monoclinic strontium yttrium bismuth oxide (Sr2YBiO6) (space group P2_1/c) by r2SCAN+rVV10 => bulk modulus B0 134 GPa
rhombohedral lithium tantalum boride (LiTaB3) (space group R-3m), (0001) surface by r2SCAN+rVV10 => work function Φ 3.18 eV
tetragonal aluminum antimonate (AlSbO4) (space group I4_1md), (100) surface by r2SCAN+rVV10 => E_surf 1.62 J m⁻²
YNiF5 (space group C2/c) by r2SCAN+U => maximum magnetic moment on an individual atom 1.75 μB, saturation magnetic polarisation Js 0.00 T, lowest energy among non-FM spin configurations, referenced to FM -8 meV per magnetic atom
orthorhombic potassium thallium titanium oxide (KTlTiO3) (space group Pbcm) by the study of doping limits (r2SCAN, against HSE06's band edges) => n-type dopability limit below the conduction-band minimum (CBM) 1.36 eV
monoclinic zirconium nitride (Zr9N11) (space group P2/m) by DFT (r2SCAN) => D_calc 5.75 g/cm3, decomposition energy (negative if stable) 96 meV/atom, crystal binding energy relative to isolated atoms 6.95 eV/atom, DOS at the Fermi level 0.24 per eV per atom
tetragonal PbHg10Ge4Te20 (space group I-4), Cu in an interstitial position (Cu_i) by r2SCAN+rVV10 (remark: may include the filling of a band) => binding energy of a single interstitial Cu atom -0.19 eV
cubic yttrium scandium oxide (YSc3O6) (space group Ia-3), Mg atom occupying a Sc lattice site (Mg_Sc) by the study of a defect (r2SCAN, against HSE06's band edges, with one trapped carrier's self-interaction removed) => dopant formation energy at mid-gap 0.05 eV
cubic beryllium aluminum oxide (BeAl2O4) (space group Fd-3m), (100) surface by DFT (r2SCAN) => E_surf 1.70 J m⁻²
orthorhombic intermetallic Tc2CoRu (space group Cmcm) by DFT (r2SCAN) => bulk modulus B0 324 GPa
KSi18As6 (space group P-31m) by DFT (r2SCAN) => calculated bandgap energy 0.00 eV
H-type lanthanum disilicate, (010) surface by DFT (r2SCAN) => E_surf 0.81 J m⁻²